{"compound": "Zr2Al2O7 (amorphous)", "system": "reaction Zr-O + HBr → Zr-Br + H-O of one molecule with one Zr-O bond, at one 2.17 Å bond picked as typical, with the attacked Zr bonded to 8 O, and the leaving O to 1 Al and 2 Zr at angles of 97° and 112° to the bond, before the molecule comes", "method": "r2SCAN+rVV10", "remark": "a learned potential made the glass", "Bader charge on the attacked Zr atom [e]": 2.66, "Bader effective charge of the departing O atom [e]": -1.43}
{"compound": "amorphous ZrSiO4", "system": "reaction Zr-O + NH3 → Zr-NH2 + H-O of one molecule with one Zr-O bond, at one 2.24 Å bond picked as typical, with the attacked Zr bonded to 6 O, and the leaving O to 1 Si and 2 Zr at angles of 106° and 129° to the bond, at the transition state", "method": "r2SCAN+rVV10", "remark": "a learned potential made the glass; other bonds change too; the attacked bond doesn't fully break", "Bader charge on the attacked Zr atom [e]": 2.62, "Bader effective charge of the departing O atom [e]": -1.44, "Bader charge on the N atom of the molecule [e]": -1.50, "net atomic charge of the transferred H from Bader analysis [e]": 0.60}